Calculated properties

vanadium molybdenum silicide VMoSi in P-62m, No. 189, (10-10) face, 17.2 Å thick film / r2SCAN / electron work function 4.57 eV